Simulation summary

| Formula | Symmetry | Functional | Bulk modulus B [GPa] |
|---|---|---|---|
| Ni2AgIn | P4/mmm | GGA-PBEsol | 153 |